[HSE06@PBE] orthorhombic WMo₃Te₈ (space group Pmm2), under uniaxial strain of -1% in the [001] direction: calculated band gap = 1.1 eV
[HSE06@PBE] tetragonal Cs₃RbCl₄ (space group P4/mmm): calculated band gap = 6.2 eV
[RPBE] BaSnHf2O6 (space group Pmm2), +1.6% biaxial strain in the (001) plane (remark: doubtful): hole mass (harmonic mean over directions) = 2.319 m_e
[r2SCANh] monoclinic Ta₃VO₁₀ (space group Pm), +1.5% isotropic strain within the (100) plane: calculated band gap = 2.5 eV
[r²SCAN] murdochite-type Ni6MnO8 (space group Fm-3m): largest spin moment on one atom = 2.930 μB
[PBE] monoclinic Mg₅HgO₆ (space group P2/m): calculated band gap = 1.4 eV
[GLLB-SC] monoclinic TiGe₂O₆ (space group C2): electron effective mass = 1.37 electron masses
[LDA+SOC] orthorhombic Nb₂V₂CN₃ (space group Imm2), under uniaxial strain of +1.5% in the [001] direction: density of states within about 0.2 eV of the Fermi level = 0.513 states/eV per atom
[AM05] Si3Ge3N8 (space group C2): electron effective mass = 0.39 electron masses
[optB88-vdW] monoclinic NaLiTaNbO₆ (space group C2): calculated band gap = 3.8 eV
[PBE] orthorhombic Mn₂Pt₃Si₂ (space group Pbam): formation energy = -0.5 eV per atom
[PET-MAD-S 1.6 (machine-learned potential)] tetragonal KScF₄ (space group I-4m2) (remark: without LO-TO splitting): highest zone-center phonon = 581 cm⁻¹
[PET-OMAD-S (machine-learned potential)] hexagonal InCuSc₂O₄ (space group P-6m2): lowest optical phonon at the zone centre (negative if imaginary) = 57.46 cm⁻¹
[PBE] tetragonal Sr₂RuNbO₆ (space group P4/mmm), +3% biaxial strain in (001), no Poisson relaxation: magnetic moment = 0.1 μB per atom
[r²SCAN] ZrGe2SiO8 (space group Imm2): formation energy = -2.4 eV per atom
[PBE] orthorhombic FeAuSi₂ (space group Pmn2₁): density of states within about 0.2 eV of the Fermi level = 0.248 states/eV per atom, spin polarisation near the Fermi level = 41.41 %, largest spin moment on one atom = 1.091 μB